The band of the antisymmetric Hf-Cl stretch of Cl bonded to Hf (mixed with the skeletal bend at Hf bonded to two Cl and three O; 2 modes per cell) at the reacting site after the step O-HfCl3* + iPrOH → O-HfCl2(OiPr)* + HCl (earlier: HfCl4 binds at O-H and loses Cl as HCl) on hydroxylated (101) face of α-cristobalite SiO$_2$ with 4.9 OH nm⁻² present as single silanols (1.6 nm² cell) was studied in PBEsol (remark: not checked against measurements; another conformer than in r2SCAN+rVV10; the product may have lower forms; less sure, as it couples to atoms that were held; rough, from few k-points), where its infrared intensity per cell, sum of the two in-plane polarizations equals 130 km/mol.
Within DD-r²SCAN, the Vac$_{C}$–O$_{C}$ complex in 4H-SiC (No. 186) (on the hexagonal site of C and the quasi-cubic site of C, net spin 0 μB at charge 0 and 1 μB at charge -1, in a metastable form at charge 0) is found to have a configuration coordinate displacement ΔQ for the 0/-1 transition of 1.04 amu^½ Å and a largest shift in atomic position between the relaxed 0 and -1 charge states of 0.08 Å.
Within RPBE on rescaled r²SCAN geometries, interstitial Br in WN (Pm-3m) (most stable site, Br takes a site of N and pushes that atom out, Br next to 3 W and 7 N, host N/W displaced off the lattice sites, Br taken from Br2 gas) (remark: not checked against measurements; the lowest interstitial has a host atom off its site, which may take a high barrier to reach; in the undisturbed crystal it would dissolve less, bind to vacancies much more strongly and perhaps move faster; the small cell strains the interstitial, raising its energy) is found to have a solution energy E$_{sol}$ excluding zero-point energy of 5.57 eV and an impurity solution energy after r2SCAN zero-point correction of 5.60 eV.
the aqueous oxidation of the Si-Ge bond of SiF3-Ge(SiH3)3 (a cluster model of SiGe) by HO2⁻ (3 further explicit waters, etchant at 1 mol/L, multistep oxidation) was studied in LC-ωPBE-D3(BJ)/SMD//B3LYP-D4 (remark: this method missed its lab check), where its ΔG$_{RC}$ relative to isolated reactants (T = 25 °C) equals 21.1 kJ/mol, its ΔG of the adduct intermediate with respect to the separate reactants at 25 °C equals -54.4 kJ/mol, its Gibbs free energy change from the free reactants to the second transition state (Ge–O bond forms as the Si–Ge and O–O bonds break and hydrogen is transferred) at 25 °C equals 4.9 kJ/mol and its free energy of the product complex with respect to the isolated reactants at 25 °C equals -503.1 kJ/mol.